| compound | symmetry | system | method | remark | result |
|---|---|---|---|---|---|
| wurtzite CdS | P63mc | interstitial Mn | r2SCAN+rVV10 with HSE06 band edges | a lower state may be missing; such peaks were too low in GaN | luminescence band maximum for radiative capture of a hole by the defect with charge +1 1.35 eV |
| splitting of surface-bound SiH$_3$Cl into adsorbed SiH$_3$ and one chlorine adatom on the silicon-terminated (110) face of Mo$_3$Si precovered with 17.0 oxygen atoms per square nanometer | - | supercell area of 1.35 nm² | rev-vdW-DF2 | this method missed its lab check on clean surfaces' barriers; the layer has a lower arrangement that the search missed; the barrier may be too high, as the path starts above the reactants' lowest state; the surface itself rearranges; counts from the reactant's rearranged layer; the top may be too high, as its layer is in a higher form than the reactant's; the search may have missed a lower arrangement of the layer; may include a further rebuilding of the surface | apparent activation barrier, referenced to the gas-phase reactant 2.50 eV |
| rutile (TiO$_2$) | - | nearest-neighbor Mg$_\text{Ti}$–V$_\text{O}$ pair, charge +1, spin 1/2, about C1 symmetry, nucleus: O with 2 Ti at 1.99 to 2.24 Å and 1 Mg at 2.00 Å, with the most spin | PBEsol on HSE06 geometries | this charge is never the stable one | isotropic hyperfine interaction with the oxygen-17 nucleus -21.2 MHz; anisotropic ¹⁷O hyperfine coupling constant b (A∥ = a + 2b) -80.4 MHz; quadrupolar coupling constant χ of oxygen-17 -6.98 MHz; local spin population from Voronoi analysis 0.551 electrons |
| planar-constrained hexagonal h-AlN with 8.33% of the cations replaced by Li and 8.33% by P | - | no applied stress, one SQS realization with cell contents Al$_{40}$Li$_4$P$_4$N$_{48}$ | HSE06 on r2SCAN+rVV10 geometries | not checked against measurements | energy relative to the wurtzite-type (B4) structure 152.2 meV per formula unit |
| hydrolytic cleavage of the silicon–oxygen bond of the low-k organosilicate model compound Si(CH$_3$)(OH)$_2$-OH by H$_3$O⁺ in aqueous acid | - | associative attack at 1 molar etchant, with 3 more water molecules included explicitly | LC-ωPBE-D3(BJ)/SMD//B3LYP-D4 | this method missed its lab check; the change with temperature is unreliable; probably too high, as the hydronium must stay beside the bond | lg(k/s⁻¹) per bond from Eyring theory at 80 °C and c(etchant) = 1 mol/L -1.0; lg(k/s⁻¹) per bond from Eyring theory at 160 °C and c(etchant) = 1 mol/L -0.3 |
| Mo(110) with 0.5 ML O in threefold hollows, (2×1) | - | one impact of a neutral 25 eV Xe atom, incident along the normal, on a line that passes 0.97 Å from Mo 0.1 Å below the top and 1.70 Å from Mo at the top, slab at 0 K, depths below the host's highest atom, negative above it | r2SCAN molecular dynamics | one trajectory, not a mean | substrate kinetic energy E$_k$ at 1.3 fs 0.00 eV; substrate kinetic energy E$_k$ at 11.6 fs 0.00 eV; substrate kinetic energy E$_k$ at 22.3 fs 0.00 eV; substrate kinetic energy E$_k$ at 33.1 fs 0.04 eV; substrate kinetic energy E$_k$ at 44.3 fs 0.33 eV; substrate kinetic energy E$_k$ at 52.2 fs 2.96 eV |
| EtSH adsorbed on β-Si3N4(10-10) with 4.5 NH2 and 4.5 NH per nm² | - | coverage 0.76 per nm², intact | RPBE-D3//r2SCAN+rVV10 | not checked against measurements | adsorption energy E$_{ads}$ (negative = exothermic) -0.62 eV |
| OH-terminated α-cristobalite SiO$_2$(101) with 4.9 single Si-OH groups per nm² | - | band of the O-H stretch of weakly hydrogen-bonded OH bonded to Si (the lower in wavenumber of 2 such; 2 modes per cell) at the reacting site before the step O-H* + HfCl4 → O-HfCl3* + HCl, 1.6 nm² surface cell | rev-vdW-DF2 | such values missed their lab check in r2SCAN+rVV10 | harmonic vibrational frequency (intensity-weighted average) 3539 1/cm |
| in-layer B interstitial defect in free-standing ML 1T-HfS$_2$ | - | - | dielectric-dependent range-separated hybrid r2SCAN | a further charge may be stable | stable charge state at midgap Fermi level 1 e; maximum stable charge state 2 e; lower end of the range of stable charges -1 e |
| O interstitial near the o-Hf$_{0.5}$Zr$_{0.5}$O$_2$(100)/a-SiO$_2$ interface | - | located 1.3 Å inside the amorphous SiO$_2$ layer from interface 1, coordinated by 1 O + 1 Si at charge 0 and by 1 Hf + 1 Si at charge -2 | TASK | one site in one model; the same calculation in HSE06 missed its lab check | U_eff (q = -1) -1.13 eV |
| W/o-Hf$_{0.5}$Zr$_{0.5}$O$_2$/W stack in short circuit ((001)-oriented Pca2_1 film, (110)-oriented metal) | - | 8 cation planes thick, ordered alloy, bcc W strained to fit the film, abrupt single-domain model, polarization counted from cubic fluorite, with Zr in place of all the outermost cations at its top interface, polarized toward the top interface | TASK on r2SCAN+rVV10 geometries | not checked against measurements | E$_⊥$ in the film (normal to the film plane, negative if opposing P) 3.3 MV/cm |
| β-Ga$_2$O$_3$ | - | nearest-neighbor Ti$_\text{Ga}$–H$_\text{i}$ pair, charge +1, at a 6-fold site of Ga, C1 symmetry, local vibrational mode: the 2nd highest of 2, a bend or wag of H across its bond to O | PBEsol at r2SCAN's lattice | - | harmonic wavenumber 1157 1/cm |
| ScAl | No. 221 | Pt solute, chemical potentials bounded by the elemental phases or spontaneous vacancy formation, competing compounds not considered | r2SCAN | this method missed its lab check; may not be converged with the cell's size; this route is in doubt | Q (V_Sc mechanism, equilibrium, Sc-rich, from the most stable site) 3.83 eV; Q (V_Sc mechanism, equilibrium, Al-rich, from the most stable site) 1.22 eV |
| amorphous multicomponent oxide with In, Ga and Zn cations in a mole ratio of 5:1:3 | - | In atom (bonded to 5 O at 2.05 to 2.29 Å), pristine structure from quench run 6 | HSE06 on r2SCAN geometries | such values missed their lab check, which had only other elements; a learned potential made the glass | QCC C_Q for In-115 375 MHz |
| amorphous multicomponent oxide with In, Ga and Zn cations in a mole ratio of 2:3:1 | - | In atom (bonded to 5 O; to 6 O without the defect; 2.81 Å from the defect) at an O vacancy holding one H (charge -1; as H on metal; the missing O was bonded to 1 In, 2 Ga and 1 Zn; nearest metals Ga at 1.6 Å, Ga at 1.8 Å, Zn at 2.5 Å, In at 2.8 Å and Ga at 3.3 Å) | r2SCAN | such values missed their lab check, which had only other elements; a learned potential made the glass; metals trap two of the electrons, and in HSE06 such forms are almost never as stable as charge +1 | QCC C_Q for In-115 231 MHz; quadrupolar asymmetry parameter η$_Q$ 0.41 |
| oxygen vacancy near the a-ZrO$_2$/a-Al$_2$O$_3$ interface | - | 0.1 Å into the a-Al$_2$O$_3$ from interface 1 | HISS | one site in one model; one charge is only metastable; the glass itself may hold the carrier; the same calculation in HSE06 missed its lab check | thermodynamic charge-state transition energy (-1/-2) measured from the valence band top of amorphous ZrO$_2$ 5.95 eV |
| B1 MgO | - | nearest-neighbor Li$_\text{Mg}$–N$_\text{O}$ pair, charge +1, spin 1/2, about C1 symmetry, nucleus: N with 1 O at 1.44 Å, 1 Li at 1.90 Å and 3 Mg at 2.01 to 2.32 Å, part of the defect and with the most spin | HSE06 | this charge is never the stable one | integrated p spin density inside the atomic PAW sphere 0.492 electrons |
| reaction Co(iPr-dad)2* → Co(iPr-dad)* + iPr-dad* on Co/Si-terminated CoSi(100) precovered with 15.4 Si per nm² | - | 1.56 nm² cell, iPr-dad: 1,4-diisopropyl-1,4-diazabutadiene | harmonic transition-state theory on rev-vdW-DF2 | this method missed its lab check on clean surfaces' barriers; the surface itself rearranges; an adsorbed state may be short-lived; the barrier may be far too high, as the path may not begin at the reactant's lowest pose; the layer is metastable; only an estimate, as no saddle converged | lg(k$_{fwd}$/s⁻¹) at 200 °C 6.3; lg(k$_{fwd}$/s⁻¹) at 300 °C 7.2; lg(k$_{fwd}$/s⁻¹) at 400 °C 7.8 |
| theta-Al$_2$O$_3$ | - | interstitial Ni diffusion, path: the lowest for long-range travel along one line, charge +2 | r2SCAN | a rival form or path lies close; the supercell may bias an open shell's anisotropy; not checked against measurements | lowest principal component of the activation elastic dipole tensor, transition state minus the orientation average of the ground state (positive if the crystal expands) -10.9 eV; intermediate principal component of the activation elastic dipole, saddle point minus orientation-averaged ground state (positive if it expands the crystal) 3.7 eV; largest principal value of the saddle-point elastic dipole tensor relative to the orientationally averaged ground-state dipole tensor (positive for lattice expansion) 9.5 eV |
| gas-phase silylation Ir(cod)Cp + SiH4 → Ir(SiH3)(cod) + CpH | - | cod: 1,5-cyclooctadiene | transition-state theory with Eckart tunneling on PW6B95-D3(BJ)//ωB97X-D3(BJ) | not checked against measurements; in ωB97M-V at 300 °C it's limited by the products' separation, so only an upper bound; a lower saddle may exist | log10 rate constant (cm3 molecule-1 s-1, 100 °C, high-P limit) -34.3; log10 rate constant (cm3 molecule-1 s-1, 200 °C, high-P limit) -28.7; log10 rate constant (cm3 molecule-1 s-1, 300 °C, high-P limit) -25.8; log10 rate constant (cm3 molecule-1 s-1, 400 °C, high-P limit) -23.9 |
| NH$_2$NH* on hfac-precovered Rh(111) (1.3 hfac/nm²) | - | 1.57 nm² cell, hfac: hexafluoroacetylacetonate | r2SCAN+rVV10//rev-vdW-DF2 | the same calculation in rev-vdW-DF2 missed its lab check on clean surfaces; the slab's lower magnetic state isn't used | reaction energy of formation from gaseous NH$_3$ and gaseous H$_2$ 0.12 eV |
| amorphous multicomponent oxide with In, Ga and Zn cations in a mole ratio of 3:2:1 | - | O atom (bonded to 1 In and 2 Ga at 1.85 to 2.09 Å), pristine structure from quench run 8 | HSE06 on r2SCAN geometries | such values missed their lab check; a learned potential made the glass | ¹⁷O quadrupole coupling constant (C_Q) 5.03 MHz |
| wurtzite AlN | No. 186 | nearest-neighbor B$_\text{Al}$–B$_\text{Al}$ pair, charge -1, spin 1/2, about C1 symmetry, nucleus: Al with 4 N at 1.89 to 1.92 Å, 3.1 Å from the atom with the most spin | HSE06 | this charge is never the stable one; the isotropic part lacks core polarization | a$_{iso}$(²⁷Al) 24.6 MHz; axial part b of the aluminum-27 hyperfine interaction (A∥ = A$_{iso}$ + 2b) 1.58 MHz |
| dissociation of TiF$_4$* into TiF$_3$* and F* on the Si-terminated C54 TiSi$_2$(111) surface precovered with 5.9 I atoms/nm² | - | supercell area of 1.36 nm² | RPBE//rev-vdW-DF2 | the layer has a lower arrangement that the search missed; the surface itself rearranges; a lower path, on which other bonds change too, may exist; DFT didn't follow the whole path | apparent activation barrier, referenced to the gas-phase reactant 3.34 eV; transition-state energy relative to that on the clean surface, both referenced to the gas phase 2.66 eV |
| amorphous Ga-Zn-O with Ga:Zn = 1:5 | - | Zn atom (bonded to 4 O; 3.48 Å from the defect) (the higher in coupling of 2 such) at an O vacancy with one H 2.8 Å away (charge -1; as H on metal; the missing O was bonded to 1 Ga and 2 Zn; the metals nearest to the vacant site are Zn at 1.5 Å, Ga at 1.6 Å, Zn at 1.9 Å, Zn at 3.2 Å and Zn at 3.5 Å) | r2SCAN | such values missed their lab check; a learned potential made the glass; metals trap two of the electrons, and in HSE06 such forms are almost never as stable as charge +1 | ⁶⁷Zn quadrupolar coupling constant C_Q 20.6 MHz; quadrupolar asymmetry parameter η$_Q$ 0.64 |
| vacant Si site near the boundary between Si$_2$N$_2$O and a Si(001) substrate | - | 0.9 Å into the Si from interface 2, at a site bonded to 1 N + 1 O + 2 Si | r2SCAN | one site in one model; includes a wider rearrangement of the stack; the carrier is trapped on other atoms nearby; a broken-symmetry spin state; the same calculation in HSE06 missed its lab check | U_eff (q = -1) 0.53 eV |
| amorphous In-Ga-O with In:Ga = 2:1 | - | O atom (bonded to 3 In at 2.03 to 2.13 Å), pristine structure from quench run 8 | r2SCAN | such values missed their lab check; a learned potential made the glass | ¹⁷O quadrupole coupling constant (C_Q) 4.83 MHz; quadrupolar asymmetry parameter η$_Q$ 0.35 |
| an As vacancy with added H near the interface of Al2O3 on As-terminated GaAs(001) | - | 0.7 Å into the GaAs from interface 1, the upper As-terminated (001) face of GaAs against Al2O3 | HSE06 | one site in one model; includes a wider rearrangement of the stack; the defect moves or rebonds away from this site; its depth differs with its charge; not checked against measurements | passivation reaction energy relative to H$_2$ molecules, with the Fermi level at GaAs midgap (negative if exothermic) -0.77 eV |
| GaN(0001) with 75% of the surface Ga atoms terminated by NH$_2$ and 25% by NH$_3$ | - | etch step *Ga + *NH2 + HCl(g) + H2O(g) → *Ga-Cl + H2O(g) + NH3(g) (HCl turning NH2 into NH3, with H2O as the proton's relay), 1.05 nm² supercell | r2SCAN+rVV10 | not checked against measurements; the polar slab has an unscreened field; the saddle may be that of another motion | energy barrier referenced to an intermediate 1.19 eV; TS energy relative to separated reactants -0.33 eV; reverse barrier from the adsorbed products 1.52 eV |
| diamond cubic Si | No. 227 | nearest-neighbor Bi$_\text{Si}$–Pt$_\text{Si}$ pair, charge 0, spin 1/2, about Cs symmetry, nucleus: Si with 3 Si at 2.34 Å and 1 Bi at 2.63 Å, 4.43 Å from the atom with the most spin | HSE06 | the ground state is unsure; the isotropic part lacks core polarization | smallest-magnitude principal value of the ²⁹Si hyperfine tensor -8.10 MHz; intermediate-magnitude principal value of the ²⁹Si hyperfine tensor -9.10 MHz; ²⁹Si principal hyperfine coupling constant of largest magnitude -30.6 MHz |
| perovskite-type BaZrO$_3$ co-doped on the Zr sublattice with 1 In and 1 Nb per 8 formula units | - | lowest-energy ordering found, stress-free, P-1 symmetry, pseudocubic a ≤ b ≤ c, single-domain clamped crystal at 0 K | PBEsol | the same calculation in r2SCAN+rVV10 missed its lab check; its symmetry isn't settled | average static dielectric constant 71.9; static dielectric constant along a 84.0; static permittivity ε$_b$ 50.9; c-axis static dielectric constant 80.9 |
| step AlCl₃* → AlCl₂* + Cl* on Cl-precovered CoAl(110) (Al/Co termination, 6.6 Cl nm⁻²) | - | supercell area of 0.91 nm² | optB88-vdW//rev-vdW-DF2 | the same calculation in rev-vdW-DF2 missed its lab check on clean surfaces' barriers; the layer rearranges into a higher form than its reference, and a lower one may exist; an adsorbed state may be short-lived; the saddle has no imaginary mode on a rigid slab | energy barrier for the surface reaction from the adsorbed initial state 0.68 eV |